DFT results

## SnGeO4 (Cmmm, no. 65), neutral oxygen vacancy defect (next to 1 Ge and 2 Sn), 24-atom cell, from the pure elements
LDA results
E_form: 4.4 eV

## AgP2 (P21/c), neutral P vacancy (5-fold site), 24-atom cell, P-rich
PBE results
E_form: 1.6 eV

## Ga4As3P (P-43m, no. 215), neutral phosphorus vacancy defect, 32-atom cell, from the pure elements
PBEsol results
E_form: 3.5 eV

## Nb2ScLaO8 (I-4, no. 82), neutral copper at an interstitial site, 24-atom cell, from the pure elements
PBEsol results
remark: doubtful: it includes the strain energy of another functional's geometry
E_form: 3.9 eV

## TaHfN2 (P-6m2, no. 187), neutral nitrogen vacancy defect, 36-atom cell, from the pure elements
PBE results
E_form: 2.9 eV

## sphalerite zinc telluride, neutral hydrogen at an interstitial site, 32-atom cell, Te-rich
PET-OMat-S (machine-learned potential) results
E_form: 1.6 eV

## Zn2GeO4 (zinc orthogermanate) (I-42d, no. 122), neutral lithium at an interstitial site, 28-atom cell, from the pure elements
PBEsol results
E_form: -0.1 eV

## Sc4COCl4, neutral chlorine vacancy defect (site 1 of 2) in a sheet, 20-atom cell, from the pure elements
PBEsol results
E_form: 4.0 eV